Computed values

Within SCAN+rVV10, TiSiC₂ [R3m, #160] (+2% biaxial strain in the (0001) plane, other dimensions held) is found to have a calculated smallest direct gap of 1.393 eV. Within DFT (LDA), Ti₂MoRu [Fm3̄m, #225] is found to have a volume of 14 Å³ per atom. Within BLYP, Cs₂PbClI₅ [I4mm, #107] is found to have a density of states within about 0.4 eV of the Fermi level of 0.697 states/eV per atom. Ir₃In₂Al [P4/mmm, #123] (+3.6% biaxial strain in the (001) plane) was studied in TM, where its calculated band gap equals 0.0 eV. Sn₂Cd₂Se₃Te [Pm, #6] was studied in DFT-r2SCAN, where its volume equals 32 Å³ per atom. CsZnI₃ [Cmc2₁, #36] was studied in DFT (LDA), where its shear modulus (Hill average) equals 6.63 GPa, its Young's modulus (Hill average) equals 17.05 GPa, its Poisson's ratio (Hill average) equals 0.287, its longitudinal speed of sound in a polycrystal equals 2.131 km/s and its transverse speed of sound in a polycrystal equals 1.165 km/s. monoclinic gallium(III) sulfide [Cc, #9] (-0.5% uniaxial strain along [010]) was studied in PET-OMat-S (machine-learned potential), where its lowest optical phonon at the zone centre (negative if imaginary) equals 75.56 cm⁻¹. Within PET-MAD-S 1.6 (machine-learned potential), PbSe₂ (lead diselenide) [I4/mcm, #140] (+0.75% biaxial strain in the (001) plane) is found to have a volume of 28 Å³ per atom.